Computed values

Crystal, Symmetry, System, Method, Remark, E_surf [J m-2]
RhCuGa2, P4_222, (100)-oriented surface, r2SCAN+rVV10, -, 1.75
Ti2CuAuSi2, Pmn2_1, (112)-oriented surface, r²SCAN, -, 1.65
wurtzite AgI, -, (11-20)-oriented surface, r²SCAN, -, 0.10
Ca3Sn2O7, Cmc2_1, (010)-oriented surface, r²SCAN, -, 1.27
NiTe3, P-3m1, "(0001)-oriented surface, no spin", r2SCAN+rVV10, -, 0.28
Na7O2(PO4), P2_1, (011)-oriented surface, r²SCAN, -, 0.50
GeTe3, P-3m1, (10-10)-oriented surface, r2SCAN+rVV10, -, 0.35
YCo2B2, I4/mmm, "(001)-oriented surface, no spin", r²SCAN, -, 2.02
Y3ScAl4O12, Pm, (100)-oriented surface, r²SCAN, -, 1.70
K4SnSe4, P-43n, (210) surface, r2SCAN+rVV10, -, 0.36
Ta2C, R-3m, (10-17)-oriented surface, r²SCAN, -, 2.78
La4Si4O13, P-1, (010) surface, r²SCAN, -, 0.80
Sc3PtIn2, P-3m1, (0001)-oriented surface, r²SCAN, -, 1.02
NdYGaAlO6, P-1, (112)-oriented surface, r²SCAN, -, 1.51
W7Sb4Se14, P-3, (0001)-oriented surface, r2SCAN+D4, -, 0.11
K2Ba3F8, P-3m1, (01-11) surface, r2SCAN+rVV10, -, 0.37
Hf3V2Si3, P63/mcm, (21-30) surface, r²SCAN, -, 2.50
Ba3Ca2As3, P6_3/mcm, (10-12)-oriented surface, r2SCAN+rVV10, perhaps lowered by a distortion, 0.68
Ni13Pd2, P-1, (11-2) surface, r²SCAN, -, 2.02
NiNbO4, C2/m, (40-1)-oriented surface, r²SCAN, -, 0.68
Zr6Ni7Sn6, C222, (011)-oriented surface, r²SCAN, -, 1.95
Y2AlN, Cmcm, (110) surface, r²SCAN, -, 1.27
LaCu2Al10, Fmmm, (001) surface, r²SCAN, -, 0.97
Fe3CoSi4, R3, (2-1-13)-oriented surface, r²SCAN, -, 2.31
Hf4Ga3, I-43d, (100) surface, r²SCAN, perhaps lowered by a distortion, 1.83
pyrochlore Mn2Sc2O7, -, (111)-oriented surface, r²SCAN, may be polar, 1.60
Cs2LiScAs2, P-4m2, (001)-oriented surface, r2SCAN+rVV10, -, 0.17
Hf2Os4AlSb, P4/mmm, (112)-oriented surface, r²SCAN, -, 2.39
Ruddlesden-Popper Sr2HfO4, I4/mmm, (101) surface, r²SCAN, -, 1.11
Ni3ReTe8, P-3m1, (0001)-oriented surface, r²SCAN, -, 0.12
MgZn4O5, Pna2_1, (110)-oriented surface, r²SCAN, -, 1.23
BaCaPd4Si4, P4/nmm, "(001)-oriented surface, another cut", r²SCAN, -, 0.97